Calculated properties

Within GGA-PBEsol, TiW3Si5 (space group Cm, no. 8) is found to have a volume of 14 Å³/atom.